## Cr<sub>2</sub>Se<sub>3</sub> in R-3, in the Cr<sub>2</sub>S<sub>3</sub> lattice
LDA results
remark: without LO-TO splitting
maximum zone-center phonon frequency (no LO-TO splitting): 331 1/cm

## Sc2BN3 in P63mc
PET-OMat-S (machine-learned potential) results
remark: without LO-TO splitting
maximum zone-center phonon frequency (no LO-TO splitting): 1216 1/cm

## ordered PbS<sub>0.5</sub>Se<sub>0.5</sub> in R-3m, [1-100], [0001] shear strain component = +1.5%
MACE-MPA-0 (machine-learned potential) results
remark: without LO-TO splitting
maximum zone-center phonon frequency (no LO-TO splitting): 180 1/cm

## ordered MgS<sub>0.5</sub>Se<sub>0.5</sub> in P-4m2, ε<sub>biax</sub> = +2% in the (001) plane
PBEsol results
remark: without LO-TO splitting
maximum zone-center phonon frequency (no LO-TO splitting): 318 1/cm